PBEsol on rescaled r2SCAN geometries run on IrAl in Pm-3m, free-standing 0.8 nm diameter [110] nanowire, 16 atoms per repeat, as Al8Ir8, 300 K, current along the wire (remark: not checked against measurements) finished: ballistic conductance Gb = 4.38 G₀, area-specific ballistic conductance G_bal/A = 0.671 ×10¹⁵ S/m², ballistic conductance per unit area normalised by its bulk value = 2.09, (σ/τ)/(σ/τ)_bulk at equal constant τ = 1.59
r²SCAN run on niobium monophosphide in #109, free-standing [110] NW (diameter 1.25 nm), 36 atoms per unit cell, composition Nb18P18, T = 300 K, transport along the wire axis (remark: not checked against measurements; partly reconstructed from the ideal cut; magnetic here, unlike the bulk, perhaps spuriously; functionals differ widely on its moments; its moments gain little, and may vanish with more k-points; the k-mesh may miscount a channel) finished: ballistic electrical conductance for a chemical potential shift of -0.2 eV = 3.74 G₀, ballistic electrical conductance for a chemical potential shift of -0.1 eV = 3.26 G₀, ballistic electrical conductance for a chemical potential shift of +0.1 eV = 2.64 G₀, ballistic electrical conductance for a chemical potential shift of +0.2 eV = 3.24 G₀
r²SCAN run on nickel monosilicide in #62, free-standing [001] NW (diameter 1.26 nm), 58 atoms per unit cell, composition Ni29Si29, T = 300 K, transport along the wire axis (remark: not checked against measurements; partly reconstructed from the ideal cut) finished: ballistic conductance Gb = 5.01 G₀, area-specific ballistic conductance G_bal/A = 0.314 ×10¹⁵ S/m², ballistic conductance per unit area normalised by its bulk value = 0.624, (σ/τ)/(σ/τ)_bulk at equal constant τ = 0.228
PBEsol + non-self-consistent spin-orbit coupling on rescaled r2SCAN geometries run on ruthenium monosilicide in #221, free-standing [100] NW (diameter 0.93 nm), 16 atoms per unit cell, composition Ru8Si8, T = 300 K, transport along the wire axis (remark: not checked against measurements; functionals differ widely on its moments; its moments gain little, and may vanish with more k-points) finished: ballistic electrical conductance for a chemical potential shift of -0.2 eV = 7.82 G₀, ballistic electrical conductance for a chemical potential shift of -0.1 eV = 8.06 G₀, ballistic electrical conductance for a chemical potential shift of +0.1 eV = 5.63 G₀, ballistic electrical conductance for a chemical potential shift of +0.2 eV = 6.10 G₀
RPBE on rescaled r2SCAN geometries run on Ru in P63/mmc, free-standing 0.64 nm diameter [0001] nanowire, 10 atoms per repeat, 300 K, current along the wire (remark: not checked against measurements) finished: ballistic electrical conductance for a chemical potential shift of -0.2 eV = 3.66 G₀, ballistic electrical conductance for a chemical potential shift of -0.1 eV = 3.96 G₀, ballistic electrical conductance for a chemical potential shift of +0.1 eV = 3.59 G₀, ballistic electrical conductance for a chemical potential shift of +0.2 eV = 4.16 G₀
r²SCAN run on scandium trialuminide in #221, free-standing [111] NW (diameter 0.61 nm), 12 atoms per unit cell, composition Al9Sc3, T = 300 K, transport along the wire axis (remark: not checked against measurements; magnetic here, unlike the bulk, perhaps spuriously; functionals differ widely on its moments; another spin state competes) finished: ballistic conductance Gb = 1.56 G₀, area-specific ballistic conductance G_bal/A = 0.419 ×10¹⁵ S/m², ballistic conductance per unit area normalised by its bulk value = 0.768, (σ/τ)/(σ/τ)_bulk at equal constant τ = 0.441, percentage of ballistic conductance carried by majority-spin electrons = 35 %
RPBE on rescaled PBEsol geometries run on platinum in #225, free-standing [100] NW (diameter 0.63 nm), 8 atoms per unit cell, T = 300 K, transport along the wire axis (remark: not checked against measurements) finished: ballistic electrical conductance for a chemical potential shift of -0.2 eV = 4.33 G₀, ballistic electrical conductance for a chemical potential shift of -0.1 eV = 4.39 G₀, ballistic electrical conductance for a chemical potential shift of +0.1 eV = 4.34 G₀, ballistic electrical conductance for a chemical potential shift of +0.2 eV = 4.85 G₀
r²SCAN run on cobalt monosilicide in #198, free-standing [100] NW (diameter 0.43 nm), 6 atoms per unit cell, composition Co3Si3, T = 300 K, transport along the wire axis (remark: not checked against measurements; partly reconstructed from the ideal cut; magnetic here, unlike the bulk, perhaps spuriously; functionals differ widely on its moments) finished: ballistic electrical conductance for a chemical potential shift of -0.2 eV = 1.96 G₀, ballistic electrical conductance for a chemical potential shift of -0.1 eV = 1.99 G₀, ballistic electrical conductance for a chemical potential shift of +0.1 eV = 1.05 G₀, ballistic electrical conductance for a chemical potential shift of +0.2 eV = 0.999 G₀
r²SCAN run on titanium disilicide in #70, free-standing [100] NW (diameter 0.47 nm), axes chosen so that a < b < c, 6-atom Ti2Si4 repeat unit, axial transport at 300 K (remark: not checked against measurements; partly reconstructed from the ideal cut; magnetic here, unlike the bulk, perhaps spuriously; another spin state competes; gapped, so only thermal carriers conduct and the value is very unsure) finished: ballistic conductance Gb = 0.0034 G₀, area-specific ballistic conductance G_bal/A = 0.0015 ×10¹⁵ S/m², ballistic conductance per unit area normalised by its bulk value = 0.0022, (σ/τ)/(σ/τ)_bulk at equal constant τ = 0.0005
PBEsol on rescaled r2SCAN geometries run on niobium monoarsenide in #109, free-standing [110] NW (diameter 0.8 nm), 14 atoms per unit cell, composition Nb7As7, T = 300 K, transport along the wire axis (remark: not checked against measurements; partly reconstructed from the ideal cut) finished: ballistic electrical conductance for a chemical potential shift of -0.2 eV = 2.66 G₀, ballistic electrical conductance for a chemical potential shift of -0.1 eV = 2.73 G₀, ballistic electrical conductance for a chemical potential shift of +0.1 eV = 2.75 G₀, ballistic electrical conductance for a chemical potential shift of +0.2 eV = 2.88 G₀
PBEsol run on cobalt monoaluminide in #221, free-standing [100] NW (diameter 0.55 nm), 6 atoms per unit cell, composition Al3Co3, T = 300 K, transport along the wire axis (remark: not checked against measurements; its moments gain little, and may vanish with more k-points) finished: ballistic electrical conductance for a chemical potential shift of -0.2 eV = 4.89 G₀, ballistic electrical conductance for a chemical potential shift of -0.1 eV = 3.92 G₀, ballistic electrical conductance for a chemical potential shift of +0.1 eV = 3.52 G₀, ballistic electrical conductance for a chemical potential shift of +0.2 eV = 3.85 G₀
PBEsol on rescaled r2SCAN geometries run on tantalum mononitride in #187, free-standing [2-1-10] NW (diameter 0.92 nm), 18 atoms per unit cell, composition Ta9N9, T = 300 K, transport along the wire axis (remark: not checked against measurements; functionals differ widely on its moments; another spin state competes) finished: ballistic electrical conductance for a chemical potential shift of -0.2 eV = 5.81 G₀, ballistic electrical conductance for a chemical potential shift of -0.1 eV = 5.65 G₀, ballistic electrical conductance for a chemical potential shift of +0.1 eV = 4.25 G₀, ballistic electrical conductance for a chemical potential shift of +0.2 eV = 5.57 G₀
r²SCAN run on aluminium in #225, free-standing [110] NW (diameter 1.47 nm), 30 atoms per unit cell, T = 300 K, transport along the wire axis (remark: not checked against measurements) finished: ballistic electrical conductance for a chemical potential shift of -0.2 eV = 29.4 G₀, ballistic electrical conductance for a chemical potential shift of -0.1 eV = 23.8 G₀, ballistic electrical conductance for a chemical potential shift of +0.1 eV = 21.8 G₀, ballistic electrical conductance for a chemical potential shift of +0.2 eV = 24.8 G₀
PBEsol on rescaled r2SCAN geometries run on iridium in #225, free-standing [100] NW (diameter 0.84 nm), 15 atoms per unit cell, T = 300 K, transport along the wire axis (remark: not checked against measurements; the relaxation wasn't fully converged; functionals differ widely on its moments) finished: ballistic electrical conductance for a chemical potential shift of -0.2 eV = 7.45 G₀, ballistic electrical conductance for a chemical potential shift of -0.1 eV = 9.44 G₀, ballistic electrical conductance for a chemical potential shift of +0.1 eV = 9.25 G₀, ballistic electrical conductance for a chemical potential shift of +0.2 eV = 9.28 G₀
RPBE on rescaled r2SCAN geometries run on MoSi2 in I4/mmm, free-standing 0.77 nm diameter [001] nanowire, 27 atoms per repeat, as Mo9Si18, 300 K, current along the wire (remark: not checked against measurements) finished: ballistic conductance Gb = 5.91 G₀, area-specific ballistic conductance G_bal/A = 0.975 ×10¹⁵ S/m², ballistic conductance per unit area normalised by its bulk value = 7.47, (σ/τ)/(σ/τ)_bulk at equal constant τ = 5.29
PBEsol + non-self-consistent spin-orbit coupling on rescaled r2SCAN geometries run on wolfram in #229, free-standing [111] NW (diameter 0.94 nm), 12 atoms per unit cell, T = 300 K, transport along the wire axis (remark: not checked against measurements) finished: ballistic conductance Gb = 10.7 G₀, area-specific ballistic conductance G_bal/A = 1.20 ×10¹⁵ S/m², ballistic conductance per unit area normalised by its bulk value = 1.38, (σ/τ)/(σ/τ)_bulk at equal constant τ = 0.754
r²SCAN run on NiSi2 in Fm-3m, free-standing 0.47 nm diameter [110] nanowire, 5 atoms per repeat, as Ni2Si3, 300 K, current along the wire (remark: not checked against measurements; magnetic here, unlike the bulk, perhaps spuriously; its moments gain little, and may vanish with more k-points) finished: ballistic electrical conductance for a chemical potential shift of -0.2 eV = 3.19 G₀, ballistic electrical conductance for a chemical potential shift of -0.1 eV = 2.69 G₀, ballistic electrical conductance for a chemical potential shift of +0.1 eV = 2.23 G₀, ballistic electrical conductance for a chemical potential shift of +0.2 eV = 1.36 G₀
PBEsol on rescaled r2SCAN geometries run on copper in #225, free-standing [100] NW (diameter 0.92 nm), 21 atoms per unit cell, T = 300 K, transport along the wire axis (remark: not checked against measurements) finished: ballistic electrical conductance for a chemical potential shift of -0.2 eV = 8.85 G₀, ballistic electrical conductance for a chemical potential shift of -0.1 eV = 9.69 G₀, ballistic electrical conductance for a chemical potential shift of +0.1 eV = 10.1 G₀, ballistic electrical conductance for a chemical potential shift of +0.2 eV = 8.18 G₀
RPBE on rescaled r2SCAN geometries run on elemental silver in #225, free-standing [111] NW (diameter 0.77 nm), 19 atoms per unit cell, T = 300 K, transport along the wire axis (remark: not checked against measurements) finished: ballistic electrical conductance for a chemical potential shift of -0.2 eV = 5.30 G₀, ballistic electrical conductance for a chemical potential shift of -0.1 eV = 5.92 G₀, ballistic electrical conductance for a chemical potential shift of +0.1 eV = 4.12 G₀, ballistic electrical conductance for a chemical potential shift of +0.2 eV = 3.99 G₀
PBEsol on rescaled r2SCAN geometries run on niobium metal in #229, free-standing [110] NW (diameter 0.63 nm), 8 atoms per unit cell, T = 300 K, transport along the wire axis (remark: not checked against measurements; very sensitive to the Fermi level) finished: ballistic electrical conductance for a chemical potential shift of -0.2 eV = 6.43 G₀, ballistic electrical conductance for a chemical potential shift of -0.1 eV = 5.10 G₀, ballistic electrical conductance for a chemical potential shift of +0.1 eV = 4.62 G₀, ballistic electrical conductance for a chemical potential shift of +0.2 eV = 5.74 G₀
PBEsol on rescaled r2SCAN geometries run on dimolybdenum nitride in #141, free-standing [001] NW (diameter 0.48 nm), 12 atoms per unit cell, composition Mo8N4, T = 300 K, transport along the wire axis (remark: not checked against measurements) finished: ballistic conductance Gb = 2.82 G₀, area-specific ballistic conductance G_bal/A = 1.22 ×10¹⁵ S/m², ballistic conductance per unit area normalised by its bulk value = 1.37, (σ/τ)/(σ/τ)_bulk at equal constant τ = 1.55, percentage of ballistic conductance carried by majority-spin electrons = 59 %
RPBE on rescaled r2SCAN geometries run on TiN in Fm-3m, free-standing 0.75 nm diameter [110] nanowire, 14 atoms per repeat, as Ti7N7, 300 K, current along the wire (remark: not checked against measurements) finished: ballistic conductance Gb = 2.42 G₀, area-specific ballistic conductance G_bal/A = 0.415 ×10¹⁵ S/m², ballistic conductance per unit area normalised by its bulk value = 0.337, (σ/τ)/(σ/τ)_bulk at equal constant τ = 0.180, percentage of ballistic conductance carried by majority-spin electrons = 59 %
PBEsol on rescaled r2SCAN geometries run on ruthenium monoaluminide in #221, free-standing [100] NW (diameter 0.58 nm), 6 atoms per unit cell, composition Al3Ru3, T = 300 K, transport along the wire axis (remark: not checked against measurements) finished: ballistic conductance Gb = 5.52 G₀, area-specific ballistic conductance G_bal/A = 1.61 ×10¹⁵ S/m², ballistic conductance per unit area normalised by its bulk value = 1.26, (σ/τ)/(σ/τ)_bulk at equal constant τ = 0.897, percentage of ballistic conductance carried by majority-spin electrons = 37 %
RPBE on rescaled r2SCAN geometries run on molybdenum monophosphide in #187, free-standing [10-10] NW (diameter 0.44 nm), 6 atoms per unit cell, composition Mo3P3, T = 300 K, transport along the wire axis (remark: not checked against measurements; partly reconstructed from the ideal cut) finished: ballistic electrical conductance for a chemical potential shift of -0.2 eV = 0.646 G₀, ballistic electrical conductance for a chemical potential shift of -0.1 eV = 0.976 G₀, ballistic electrical conductance for a chemical potential shift of +0.1 eV = 0.943 G₀, ballistic electrical conductance for a chemical potential shift of +0.2 eV = 1.46 G₀